DFT results

| Compound | Space group | Functional | Result | measured |
|---|---|---|---|---|
| lanthanum scandate | P3m1, #156 | DFT-PBE | density 5.427 g/cc; mean NN distance 2.195 Å; length of lattice vector a 3.710 Å; lattice parameter c 5.952 Å; mean bond length between the Sc site and its 4 nearest neighbours 2.109 Å | LaScO3 (perovskite, Pnma): density 5.786 g/cm³ (from unit-cell volume) |
| HfTaGa4 | Pmmm, #47 | DFT-PBE | density 10.11 g/cc; mean NN distance 2.664 Å; length of lattice vector a 2.914 Å; lattice parameter b 4.054 Å; lattice parameter c 8.871 Å; mean bond length between the Ta site and its 14 nearest neighbours 2.983 Å | - |
| PtIrSi | F-43m, #216 | DFT-PBEsol | density 13.80 g/cc; mean NN distance 2.532 Å; length of lattice vector a 5.847 Å; mean bond length between the Ir site and its 8 nearest neighbours 2.532 Å | - |
| Ge2Sb2S5 | Cm, #8 | DFT-r2SCAN | density 4.068 g/cc; mean NN distance 2.452 Å; length of lattice vector a 12.66 Å; lattice parameter b 5.482 Å; lattice parameter c 8.946 Å; conventional unit cell angle β 133.8 deg | - |